We ran r²SCAN-D4//ωB97X-D3(BJ) on the gas-phase dissociation Hf(MeCp)(NMe2)2 → Hf(MeCp)(NMe2) + NMe2 (remark: not checked against measurements; a ground state's spin is unsure) and found that its bond dissociation energy at 0 K is 3.90 eV.
When the surface reaction CHCHC(ads) → CHC(ads) + CH(ads) on Co/Si-terminated CoSi(100) with preadsorbed Si at a coverage of 16.2 nm⁻² (lateral cell area: 1.17 nm²) is calculated with harmonic transition-state theory on optB88-vdW//rev-vdW-DF2 (remark: the same calculation in rev-vdW-DF2 missed its lab check on clean surfaces' barriers; the surface itself rearranges; the layer rearranges into a lower form than its reference; the layer is metastable; only an estimate, as no saddle converged), the log10 of the forward rate constant in s⁻¹ (200 °C) is -0.3, the log10 of the forward rate constant in s⁻¹ (300 °C) is 2.1, the log10 of the forward rate constant in s⁻¹ (400 °C) is 3.8 and the log10 of the backward rate constant in s⁻¹ (300 °C, per site at unit coverages) is -3.9.
We ran RPA+rSE@PBEsol//r²SCAN+rVV10 on TiCl4 adsorbed on hydroxylated monoclinic HfO2(-111), with 2.3 terminal OH and 2.3 bridging OH per nm² (coverage 0.76 per nm², intact) (remark: not checked against measurements; a bond of the surface opens) and found that its adsorption energy (negative if bound) is -2.44 eV.
When Ta(CH2)(CH3)2Cl2* → Ta(CH3)2Cl2* + CH2* on Al-terminated Al3Ta(110) is calculated with rev-vdW-DF2 (remark: this method missed its lab check), the activation barrier from the adsorbed reactant is 0.40 eV.
We ran HISS on an O vacancy near the interface of SiO2 on Si(001) (model 2) (0.3 Å into the amorphous SiO2 from interface 1, total charge 0, reaction: Si-Si + H2O → Si-OH + H-Si) (remark: one path at one site in one model; the bonds that change differ from those named; not checked against measurements) and found that its energy of the initial state relative to the neutral site alone and H2O in the gas is -0.40 eV, its energy of the transition state relative to the neutral site alone and H2O in the gas is -0.15 eV and its energy of the final state relative to the neutral site alone and H2O in the gas is -2.33 eV.
When chd adsorbed on Al-terminated RuAl(100) (chd: 1,3-cyclohexadiene) is calculated with detailed balance with unit sticking on r²SCAN+rVV10//rev-vdW-DF2 (remark: the same calculation in rev-vdW-DF2 missed its lab check on binding energies), the log10 of the desorption rate constant in s⁻¹ (200 °C) is 0.6, the log10 of the desorption rate constant in s⁻¹ (300 °C) is 3.7 and the log10 of the desorption rate constant in s⁻¹ (400 °C) is 5.8.
We ran transition-state theory on r²SCAN+rVV10 on the reaction SiH2Cl2(g) → SiH2Cl* + Cl* (dissociative adsorption) at two bonded surface atoms (bare Si and bare Si) on Si(110) surface with all other surface sites capped by H (lateral cell area of 1.25 nm²) (remark: this method missed its lab check on barriers) and found that its log10 of the rate of crossing the barrier in s⁻¹ (from the gas at 1 Torr, per free site, 400 °C) is 2.8, its log10 of the rate of crossing the barrier in s⁻¹ (from the gas at 1 Torr, per free site, 600 °C) is 2.5, its log10 of the rate of crossing the barrier in s⁻¹ (from the gas at 1 Torr, per free site, 800 °C) is 2.3, its log10 of the rate of crossing the barrier in s⁻¹ (from the gas at 1 Torr, per free site, 1000 °C) is 2.2, its log10 of the rate constant of crossing the barrier in s⁻¹ (from the adsorbed state, 400 °C) is 11.3 and its log10 of the rate constant of crossing the barrier in s⁻¹ (from the adsorbed state, 600 °C) is 11.4.
When carbon replacing germanium in rutile germanium(IV) oxide is calculated with DD-RSH-CAM, the zero phonon line (electron capture at charge +1) is 3.30 eV, the relaxation energy (electron capture at charge +1) is 1.41 eV, the mean phonon energy (electron capture at charge +1) is 75 meV, the lower bound on the Huang Rhys factor (electron capture at charge +1) is 18.7, the classical barrier to nonradiative capture (electron capture at charge +1) is 0.63 eV and the emission peak if radiative (electron capture at charge +1) is 1.89 eV.
When an In atom (bonded to 4 O; 3.49 Å from the defect) at an O vacancy holding one H (charge +1; as H on metal; the missing O was bonded to 1 In and 2 Ga; nearest metals Ga at 1.8 Å, In at 2.3 Å, Ga at 2.7 Å, In at 3.6 Å and In at 3.6 Å) in amorphous In-Ga-Zn-O (In:Ga:Zn = 4:1:1) is calculated with HSE06 on r²SCAN geometries (remark: such values missed their lab check, which had only other elements; a learned potential made the glass), the quadrupole coupling C_Q of ¹¹⁵In is 168 MHz.
When Ta-terminated rock-salt TaN(111), 7 atomic planes thick, sandwiched between MnP-type PtSi(010) (stacking sequence from the bottom, 1:4:1 surface-cell match, coherency strain at most 2.9%, relative azimuthal rotation of close-packed rows between neighbours 15° then 15°) is calculated with r²SCAN (remark: an idealized interface; a layer is distorted or partly rebuilt), the interlayer spacing (between the TaN and the upper PtSi) is 2.19 Å, the shortest N-Si distance (between the TaN and the upper PtSi) is 3.29 Å, the shortest N-Pt distance (between the TaN and the upper PtSi) is 3.48 Å, the shortest Ta-Si distance (between the TaN and the upper PtSi) is 2.59 Å and the shortest Ta-Pt distance (between the TaN and the upper PtSi) is 2.67 Å.
When the reaction SiMe3(NHSiMe3) → hmds* + H* (by N-H scission, opening one of the surface's Si-O bonds; SiMe3(NHSiMe3) = hexamethyldisilazane) on amorphous SiO2 with 4.1 OH per nm² (1.45 nm² cell) is calculated with r²SCAN+rVV10 (remark: one patch of a glass that a learned potential made; the slab has a lower form), the length of the new H-O bond in the product is 0.99 Å and the length of the new N-Si bond in the product is 1.71 Å.
We ran PBEsol on a rutile-based superlattice of TiO2 and GeO2 layered parallel to the (001) plane (1 and 1 cation planes in turn, stress-free, space group Cmmm, the ideal rutile cell's axes a ≤ b, single domain at 0 K and fixed strain) (remark: the same calculation in r2SCAN+rVV10 missed its lab check; undoped rutile TiO2 comes out much too soft) and found that its permittivity between fields of ±1 MV/cm (normal to the layers) is 137, its polarization induced by 1 MV/cm (normal to the layers) is 12.00 μC/cm² and its energy density stored at 1 MV/cm (normal to the layers) is 5.24 J/cm³.
When polar orthorhombic Hf0.5Zr0.5O2 (space group 29) with a cation-site Ce fraction of 12.5% (unstressed, disorder represented by a single Hf14Zr14Ce4O64 quasirandom cell) is calculated with HSE06 (remark: not checked against measurements), the lattice constant a is 5.295 Å, the lattice constant b is 5.095 Å and the lattice constant c is 5.126 Å.
When the aqueous half-reaction [Ir(OH)4(H2O)2] + H⁺ + e⁻ ⇌ [Ir(OH)3(H2O)3] is calculated with ωB97M-V/SMD//B3LYP-D4 with 12 explicit outer waters (remark: the method's mean absolute error on like measurements is 0.19 V), the standard reduction potential vs SHE is 1.04 V.
We ran HSE06 on V_O with added S near the a-HfO2/a-In3GaZn2O8 interface (0.5 angstroms inside the In3GaZn2O8 (amorphous) from interface 1) (remark: one site in one model; a lower structure may be missing; not checked against measurements) and found that its binding energy (positive if bound) relative to a free S atom (charge +2 before and after) is 2.27 eV.
We ran r²SCAN+rVV10//rev-vdW-DF2 on the reaction Cl2* → 2 Cl* on Si-terminated CoSi2(111) (remark: the same calculation in rev-vdW-DF2 missed its lab check; no saddle, as the path falls straight to the products; a reactant or product has no intact minimum) and found that its energy of the proposed path's top relative to the gas-phase reactant is -0.49 eV.
When the reaction H(g) + CH3* → CH2* + H2(g) (abstraction by a radical) at a surface C atom on diamond (111) (H-terminated apart from the reacting site) (with an H-terminated C neighbour, 0.88 nm² supercell) is calculated with HSE06-D3(BJ)//r²SCAN+rVV10 with a CCSD(T) cluster correction (remark: r2SCAN+rVV10 missed its lab check on barriers), the activation barrier (from the adsorbed state) is 0.56 eV, the transition-state energy (relative to the separated reactants) is 0.53 eV, the reverse barrier (from the adsorbed products) is 0.77 eV and the overall barrier (largest rise from any state to a later one, desorption included) is 0.56 eV.
We ran PBEsol on the step running along the [3-31] direction on the (110) facet of moly disilicide (C11b structure, unreconstructed, one layer high, from the vicinal (5 4 -3) surface with terraces 10.2 Å wide) (remark: the same calculation in r2SCAN+rVV10 missed its lab check) and found that its step formation energy per period is 1146 meV and its step formation energy per length is 146.5 meV/Å.
When Pt (single atom) / free-standing pristine 1L 1T-HfSe2 is calculated with RPBE on r²SCAN+rVV10 geometries (remark: not checked against measurements), the barrier to pass through the sheet from where it lands is 1.46 eV.
When the reaction ScCp3(g) + 63/5 Al(CH3)2Cl(g) → Al3Sc(s) + 33/10 AlCp(g) + 63/10 Al(CH3)Cl2(g) + 3/2 H2(g) + 87/5 CH3(g) is calculated with r²SCAN+rVV10//rev-vdW-DF2 (remark: this method missed its lab check, putting depositions too far uphill), the electronic reaction energy is 35.17 eV, the reaction free energy with each gas at 1 bar (200 °C) is 24.29 eV, the reaction free energy with each gas at 1 bar (300 °C) is 22.42 eV and the reaction free energy with each gas at 1 bar (400 °C) is 20.57 eV.
When a single H atom inserted into amorphous Ir45Ta55 (in one cell, at the highest saddle of the easiest endless path, with nearby atoms Ir 1.70, Ta 1.86, Ta 1.86 Å away, without zero-point energy) is calculated with RPBE on rescaled r²SCAN geometries (remark: the same calculation in r2SCAN missed its lab check on diffusion barriers; for H in metallic glasses such barriers are mostly above the measured ones; a learned potential made the glass), the activation energy of permeation (per atom, from H2 gas) is 0.65 eV and the activation energy of diffusion is 0.84 eV.
We ran ωB97X-D3(BJ) on gaseous SeEtCl⁻ (doublet, anion of: chloro(ethyl)selenium) and found that its zero-point energy is 1.810 eV.
We ran harmonic transition-state theory on optB88-vdW//rev-vdW-DF2 on the reaction TiCl4* + H* → TiCl3* + HCl* on Al-terminated γ-TiAl(110) (remark: the same calculation in rev-vdW-DF2 missed its lab check on barriers) and found that its log10 of the forward rate constant in s⁻¹ (200 °C, per site at unit coverages) is -9.8, its log10 of the forward rate constant in s⁻¹ (300 °C, per site at unit coverages) is -5.5, its log10 of the forward rate constant in s⁻¹ (400 °C, per site at unit coverages) is -2.6 and its log10 of the backward rate constant in s⁻¹ (300 °C, per site at unit coverages) is 11.0.
When a free pair of neutral magnesium and silicon atoms (pair energy minus the sum of the isolated-atom energies, lowest state found) is calculated with scalar-relativistic PBE0 (remark: not checked against measurements), the interaction energy (0.8 Å apart) is 103.8 eV, the interaction energy (0.9 Å apart) is 67.24 eV, the interaction energy (1 Å apart) is 45.72 eV, the interaction energy (1.1 Å apart) is 32.34 eV, the interaction energy (1.2 Å apart) is 23.51 eV and the interaction energy (1.3 Å apart) is 17.32 eV.